When an unsupported nanowire of diameter 0.93 nm with its axis along [111], made of platinum (Pt) (Fm-3m) (31 atoms per repeat, 300 K, current along the wire) is calculated with RPBE on rescaled PBEsol geometries (remark: not checked against measurements; very sensitive to the Fermi level), the ballistic conductance at E − E_F = -0.2 eV is 2.36 G₀, the ballistic conductance at E − E_F = -0.1 eV is 4.00 G₀, the ballistic conductance at E − E_F = +0.1 eV is 8.54 G₀ and the ballistic conductance at E − E_F = +0.2 eV is 7.00 G₀.
When a free-standing 0.48 nm diameter [100] nanowire of RhAl (Pm-3m) (4 atoms per repeat, as Al2Rh2, 300 K, current along the wire) is calculated with r2SCAN meta-GGA (remark: not checked against measurements; magnetic here, unlike the bulk, perhaps spuriously), the Sharvin conductance is 2.00 G₀, the area-specific ballistic conductance G_bal/A is 0.874 ×10¹⁵ S/m², the area-normalized ballistic conductance relative to bulk is 1.86, the σ/σ_bulk in the constant relaxation time approximation with τ = τ_bulk is 2.07 and the majority-spin ballistic conductance fraction G_maj/(G_maj + G_min) is 50 %.
When an unsupported nanowire of diameter 0.87 nm with its axis along [0001], made of tungsten carbide (WC) (P-6m2) (16 atoms per repeat, as W8C8, 300 K, current along the wire) is calculated with PBEsol on rescaled r²SCAN geometries (remark: not checked against measurements), the ballistic conductance at E − E_F = -0.2 eV is 9.56 G₀, the ballistic conductance at E − E_F = -0.1 eV is 8.08 G₀, the ballistic conductance at E − E_F = +0.1 eV is 9.08 G₀ and the ballistic conductance at E − E_F = +0.2 eV is 7.11 G₀.
When an unsupported nanowire of diameter 1.26 nm with its axis along [110], made of molybdenum disilicide (MoSi2) (I4/mmm) (42 atoms per repeat, as Mo14Si28, 300 K, current along the wire) is calculated with PBEsol on rescaled r²SCAN geometries (remark: not checked against measurements; functionals differ widely on its moments; its moments gain little, and may vanish with more k-points), the Sharvin conductance is 4.07 G₀, the area-specific ballistic conductance G_bal/A is 0.255 ×10¹⁵ S/m², the area-normalized ballistic conductance relative to bulk is 2.10, the σ/σ_bulk in the constant relaxation time approximation with τ = τ_bulk is 0.518 and the majority-spin ballistic conductance fraction G_maj/(G_maj + G_min) is 51 %.
When an unsupported nanowire of diameter 0.96 nm with its axis along [111], made of IrAl (Pm-3m) (28 atoms per repeat, as Al14Ir14, 300 K, current along the wire) is calculated with PBEsol on rescaled r²SCAN geometries (remark: not checked against measurements; functionals differ widely on its moments; the k-mesh may miscount a channel; very sensitive to the Fermi level), the ballistic conductance at E − E_F = -0.2 eV is 4.92 G₀, the ballistic conductance at E − E_F = -0.1 eV is 6.42 G₀, the ballistic conductance at E − E_F = +0.1 eV is 3.33 G₀ and the ballistic conductance at E − E_F = +0.2 eV is 4.01 G₀.
When an unsupported nanowire of diameter 1.58 nm with its axis along [100], made of PtAl (P2_13) (66 atoms per repeat, as Al33Pt33, 300 K, current along the wire) is calculated with PBEsol on rescaled r²SCAN geometries (remark: not checked against measurements; the k-mesh may miscount a channel), the ballistic conductance at E − E_F = -0.2 eV is 4.45 G₀, the ballistic conductance at E − E_F = -0.1 eV is 4.39 G₀, the ballistic conductance at E − E_F = +0.1 eV is 3.20 G₀ and the ballistic conductance at E − E_F = +0.2 eV is 4.28 G₀.
We ran PBEsol on rescaled r²SCAN geometries on an unsupported nanowire of diameter 0.46 nm with its axis along [0001], made of osmium (Os) (P6_3/mmc) (5 atoms per repeat, 300 K, current along the wire) (remark: not checked against measurements; the relaxation wasn't fully converged; functionals differ widely on its moments) and found that its Sharvin conductance is 4.76 G₀, its area-specific ballistic conductance G_bal/A is 2.28 ×10¹⁵ S/m², its area-normalized ballistic conductance relative to bulk is 1.58, its σ/σ_bulk in the constant relaxation time approximation with τ = τ_bulk is 1.17 and its majority-spin ballistic conductance fraction G_maj/(G_maj + G_min) is 60 %.
When a free-standing 1 nm diameter [010] nanowire of NiSi (Pnma) (22 atoms per repeat, as Ni11Si11, 300 K, current along the wire) is calculated with r2SCAN meta-GGA (remark: not checked against measurements; another spin state competes), the ballistic conductance at E − E_F = -0.2 eV is 6.17 G₀, the ballistic conductance at E − E_F = -0.1 eV is 6.86 G₀, the ballistic conductance at E − E_F = +0.1 eV is 5.94 G₀ and the ballistic conductance at E − E_F = +0.2 eV is 6.49 G₀.
We ran r2SCAN meta-GGA on an unsupported nanowire of diameter 0.47 nm with its axis along [2-1-10], made of palladium silicide (Pd2Si) (P-62m) (8 atoms per repeat, as Pd5Si3, 300 K, current along the wire) (remark: not checked against measurements; partly reconstructed from the ideal cut; magnetic here, unlike the bulk, perhaps spuriously; functionals differ widely on its moments; very sensitive to the Fermi level) and found that its Sharvin conductance is 1.16 G₀, its area-specific ballistic conductance G_bal/A is 0.515 ×10¹⁵ S/m², its area-normalized ballistic conductance relative to bulk is 1.44, its σ/σ_bulk in the constant relaxation time approximation with τ = τ_bulk is 1.28 and its majority-spin ballistic conductance fraction G_maj/(G_maj + G_min) is 46 %.
We ran PBEsol on rescaled r²SCAN geometries on an unsupported nanowire of diameter 0.92 nm with its axis along [111], made of iridium (Ir) (Fm-3m) (31 atoms per repeat, 300 K, current along the wire) (remark: not checked against measurements; a lower magnetic state may have been missed; functionals differ widely on its moments) and found that its ballistic conductance at E − E_F = -0.2 eV is 6.07 G₀, its ballistic conductance at E − E_F = -0.1 eV is 5.85 G₀, its ballistic conductance at E − E_F = +0.1 eV is 7.49 G₀ and its ballistic conductance at E − E_F = +0.2 eV is 9.93 G₀.
We ran PBEsol + non-self-consistent spin-orbit coupling on rescaled r²SCAN geometries on an unsupported nanowire of diameter 1.03 nm with its axis along [110], made of silver (Ag) (Fm-3m) (14 atoms per repeat, 300 K, current along the wire) (remark: not checked against measurements) and found that its Sharvin conductance is 9.96 G₀, its area-specific ballistic conductance G_bal/A is 0.950 ×10¹⁵ S/m², its area-normalized ballistic conductance relative to bulk is 1.03 and its σ/σ_bulk in the constant relaxation time approximation with τ = τ_bulk is 0.973.
When an unsupported nanowire of diameter 0.95 nm with its axis along [111], made of aluminum (Al) (Fm-3m) (31 atoms per repeat, 300 K, current along the wire) is calculated with RPBE on rescaled r²SCAN geometries (remark: not checked against measurements), the Sharvin conductance is 8.68 G₀, the area-specific ballistic conductance G_bal/A is 0.911 ×10¹⁵ S/m², the area-normalized ballistic conductance relative to bulk is 0.624 and the σ/σ_bulk in the constant relaxation time approximation with τ = τ_bulk is 0.398.